Calculated properties

Formula & Space group & Method & Shear modulus μ [GPa] & Tensile modulus [GPa] & Poisson ratio (ν) & Calculated density [g/cc] & Bulk modulus under hydrostatic loading [GPa] & Universal elastic anisotropy (A_U) \\
\hline
monoclinic Na₂Zn₃F₈ & C2/m, No. 12 & r2SCAN meta-GGA & 20.4 & 54.5 & 0.34 & 3.91 & 54.8 & 0.62 \\